DFT results

Calculations on the (100) facet of tetragonal IrRh3 (#139) (9.5 Å film) with hybrid DFT (HSE06) yield a work function of 5.33 eV.
With r2SCAN+SOC, we obtain for the (100) facet of tetragonal Nb2MoGa2 (#127) (13.5 Å film) a work function of 4.30 eV.